Task: estimate the PBEsol result for Y$_{3}$In$_{4}$AlN$_{8}$ [C222, #21] (uniaxially strained by +4.5% along [100], zero transverse strain).
Answer: mean nearest-neighbor separation 2.252 Å, smallest first-neighbour distance of aluminum 2.077 Å and longest center-to-vertex distance in the Al coordination polyhedron 2.322 Å